DFT results

1. W-Ta-Al compound WTaAl10 in P312: PET-OMat-S (machine-learned potential) lowest zone-centre optic mode frequency (negative when imaginary) 118.1 cm^-1
2. Mo2Sn2PtS10 (molybdenum tin platinum sulfide) in P-3m1: r2SCAN+rVV10 lowest zone-centre optic mode frequency (negative when imaginary) 17.73 cm^-1
3. Nb-Ta compound Nb2Ta in C2/m, +1.5% uniaxial strain along [100], other dimensions held: DFT-PBEsol (remark: doubtful: it relaxed to a cell whose proportions differ from the given one's by over 8%) lowest zone-centre optic mode frequency (negative when imaginary) 148.7 cm^-1
4. AcCuOTe in P4/nmm: hybrid DFT (HSE06) lowest zone-centre optic mode frequency (negative when imaginary) 36.35 cm^-1
5. Au2C (gold carbide) in P63/mmc: DFT (r2SCAN) lowest zone-centre optic mode frequency (negative when imaginary) -39.46 cm^-1
6. Ga2AlBP4 in P-42m: GFN1-xTB (tight binding) lowest zone-centre optic mode frequency (negative when imaginary) 91.13 cm^-1
7. FePdPt2 in P4/mmm, +1.5% uniaxial strain along [110], other dimensions held: hybrid DFT (HSE06) lowest zone-centre optic mode frequency (negative when imaginary) 109.8 cm^-1
8. Ta2CuRuNi2Ga2 in C222, on the lattice of V2CuRuNi2Ga2: PET-OMat-S (machine-learned potential) lowest zone-centre optic mode frequency (negative when imaginary) 18.67 cm^-1
9. Be2Zn in Fd-3m: DFT (LDA) lowest zone-centre optic mode frequency (negative when imaginary) 167.0 cm^-1
10. NaTiSe2 (sodium titanium selenide) in I-4m2: MACE-MPA-0 (machine-learned potential) lowest zone-centre optic mode frequency (negative when imaginary) 54.55 cm^-1
11. BiSbTe2Br2 in Pm: r2SCAN+D3(BJ) lowest zone-centre optic mode frequency (negative when imaginary) 46.80 cm^-1
12. tritin tetroxide in P21/c, +2% uniaxial strain along [001]: r2SCAN+rVV10 lowest zone-centre optic mode frequency (negative when imaginary) 78.48 cm^-1
13. CsAgAlF6 (cesium silver aluminum fluoride) in C2, on the lattice of RbAgAlF6: DFT-PBEsol lowest zone-centre optic mode frequency (negative when imaginary) -31.61 cm^-1
14. Na2InGaS4 (sodium indium gallium sulfide) in I-42m: hybrid DFT (HSE06) lowest zone-centre optic mode frequency (negative when imaginary) 78.99 cm^-1
15. ordered ZrS1.5Te0.5 in P3m1, +1% biaxial strain in the (0001) plane, other dimensions held: rVV10 lowest zone-centre optic mode frequency (negative when imaginary) 24.88 cm^-1
16. AsTe2 in C2/m, +4.5% shear strain between [001] and [010]: DFT (LDA) lowest zone-centre optic mode frequency (negative when imaginary) 46.75 cm^-1